DFT results

- Na2YBiO4 (space group P2/m): HSE12 calculated bandgap energy 3.42 eV